Computed values

C-doped antipolar orthorhombic Pbca HfO2 with 3.12% of the cation sites occupied by C, stress-free, one quasi-random Hf31CO64 cell by GGA-PBEsol (remark: not checked against measurements) → computed electronic band gap (counting any defect levels) 3.74 eV
OH-terminated amorphous Al2O3 (7.2 OH nm⁻²), N,N-dimethylaniline adsorbed, 1.11 nm² cell, gas at 10 Pa by transition-state theory on optB88-vdW//r²SCAN+rVV10 (remark: not checked against measurements; one patch of a glass that a learned potential made; the slab has a lower form) → log10 of the fractional coverage of physisorbed or chemisorbed intact molecules in equilibrium with the gas at 250 °C, not counting reactions -1.6
Si-substituted Hf0.5Zr0.5O2 with the tetragonal P42/nmc structure and an Si cation fraction of 6.25%, clamped to the polar phase's (001) plane at -3% biaxial strain, in its own lowest orientation, one quasi-random Hf15Zr15Si2O64 cell by r²SCAN+rVV10 (remark: this method missed its lab check; the tetragonal cell is distorted, and is tetragonal only on average) → total energy difference with respect to the Pca2_1 ferroelectric film -51.7 meV per formula unit
(100) surface of δ-ZnCl2, reaction Zn* + 2 Cl* + Hacac(g) → Zn vacancy + ZnCl(acac)(g) + HCl(g) at a top Zn atom (originally bonded to 4 Cl), 1.82 nm² cell by rev-vdW-DF2//r²SCAN+rVV10 (remark: r2SCAN+rVV10 missed its lab check on which materials etch) → overall reaction energy per atom removed 2.40 eV
H-transfer step from adsorbed (CH3)3CNH2 to the W(110) surface, (CH3)3CNH2* → (CH3)3CNH* + H* by harmonic transition-state theory on optB88-vdW//rev-vdW-DF2 (remark: the same calculation in rev-vdW-DF2 missed its lab check on barriers) → log10 k_fwd (s⁻¹) at 200 °C 5.3, log10 k_fwd (s⁻¹) at 300 °C 6.6, log10 k_fwd (s⁻¹) at 400 °C 7.5, log10 of the reverse reaction rate per site in s⁻¹ at unit coverages and 300 °C -1.2, log10 of the probability of reaction per surface impingement from the gas at 300 °C 0.0
one Cl atom on pristine 2D SiO2 (freestanding hexagonal bilayer) by rev-vdW-DF2 on r²SCAN+rVV10 geometries (remark: r2SCAN+rVV10 missed the one such barrier measured; the atom probably desorbs more easily than it passes; partly strain, at r2SCAN+rVV10's lattice constant) → permeation barrier across the sheet relative to the landing site 0.61 eV, barrier to pass through the sheet from its deepest site 0.75 eV
vitreous La2O3, reaction La-O + HF → La-F + H-O of one molecule with one La-O bond, lowest found in a search over such bonds by r²SCAN+rVV10 (remark: this method missed its lab check on reaction energies; a learned potential made the glass; the search is unsure in glasses with a metal; the attacked bond doesn't fully break) → energy change on reaction, starting from the free gas and the gas-free glass (negative when favoured) -3.21 eV
C11b MoSi2(110) / 4 atomic planes of bcc Mo(110) / C11b MoSi2(110) junction, listed from the bottom up, matched at 4:10:4 surface cells, strained by up to 0.9%, each crystal's close-packed rows turned from the last one's by 4° then 4° by r²SCAN + Landauer transport (remark: this method missed its lab check on sharp joins of pure metals; an idealized interface; sensitive to the cell, as the crystal has few channels) → RA product 20.2 fΩ m², mean probability of electron backscattering at the interface 69.5 %, Landauer conductance per unit cross-sectional area 0.03443 ×10¹⁵ S/m²
hydroxylated rutile SnO2(110), with 4.7 terminal OH and 4.7 bridging OH per nm², band of the bend of OH bonded to Sn (6 modes per cell), 1.3 nm² cell by rev-vdW-DF2 (remark: not checked against measurements) → infrared intensity per cell for polarization perpendicular to the surface 140 km/mol
the transition state of the gas-phase abstraction MoO2F2 + H → MoO2F + HF, doublet path by ωB97X-D3(BJ) → length of the Mo-F bond being cleaved 2.04 Å, breaking-bond Mo-F MBO 0.47, r_H–F (forming bond) 1.38 Å, Mayer bond order of the forming H-F bond 0.30
thermal Ru ALD on Ru(0001) using CpRu(CO)2Me and H2, doses: 10 Pa for 2 s then 100 Pa for 10 s, with 5 s purges by a mean-field microkinetic model on r²SCAN+rVV10//rev-vdW-DF2 (worse than guessing on published processes) (remark: this model missed its lab check; the model has no sink for the precursor's carbon, so any that stays limits growth; self-limited growth, with solid C favoured) → net growth per cycle (GPC) of Ru at 400 °C 1.2 atoms/nm²
CH3C(O)OOH + SiHF(GeH3)2 → CH3COOH + SiF(OH)(GeH3)2 (in water), undissociated molecules at 1 mol/L in pure water, no explicit solvent by r²SCAN-D4/SMD//B3LYP-D4 (remark: checked against only a few measurements) → free energy of reaction ΔG_r (T = 25 °C) -424.7 kJ/mol
3-layer stack of H-MoTe2 in AbA BcB AbA stacking, sites lettered from the bottom, anions in capitals, in an applied vertical field D/ε0, positive upward, atoms held fixed by rev-vdW-DF2 (remark: not checked against measurements) → computed E_CBM − E_VBM at -2 V/nm 0.824 eV, computed E_CBM − E_VBM at -1 V/nm 0.876 eV, computed E_CBM − E_VBM at -0.4 V/nm 0.892 eV, computed E_CBM − E_VBM at 0 V/nm 0.896 eV, computed E_CBM − E_VBM at 0.4 V/nm 0.892 eV, computed E_CBM − E_VBM at 1 V/nm 0.876 eV
tantalum mononitride (P-6m2), freestanding 0.72-nm-thick (0001)-oriented thin film, 5 atomic layers, both faces Ta-terminated, with 6.7 O atoms/nm² adsorbed in an ordered layer on the top face, 300 K, current along [11-20] by r²SCAN (remark: not checked against measurements; a slightly lower magnetic state may exist) → Sharvin conductance per unit width 7.69 G₀/nm, ballistic conductance normalised to cross-sectional area 0.826 ×10¹⁵ S/m², (G_bal/A)/(G_bal/A)_bulk 23.1, conductivity ratio σ/σ_bulk assuming equal, constant relaxation times 20.8
GaMe adsorbed on α-cristobalite SiO2(101) with 4.9 single silanols per nm², coverage 0.61 per nm², reacted: split into GaOH (with OH from the surface, unbound) and CH3 (on Si), 1 Ga-C bond opened by r²SCAN+rVV10 (remark: this method missed its lab check; other products may be lower) → adsorption energy of the reacted state relative to the gas-phase molecule (negative if exothermic) -1.11 eV
isolated system of one neutral neon atom and one neutral rubidium atom, lowest electronic state found, relative to the separate atoms by scalar-relativistic r²SCAN (remark: not checked against measurements) → E_int at R = 1.8 Å 3.760 eV, E_int at R = 2 Å 1.718 eV, E_int at R = 2.2 Å 0.776 eV, E_int at R = 2.4 Å 0.353 eV, E_int at R = 2.6 Å 0.168 eV, E_int at R = 2.8 Å 0.087 eV